Simulation summary

| Crystal | Case | Functional | Mean distance from Na to 4 O neighbours (for the defect's Na) [Å] |
|---|---|---|---|
| B4 zinc oxide | point defect Na_Zn, charge state -1, C_3v symmetry | RPBE at r2SCAN's lattice | 2.159 |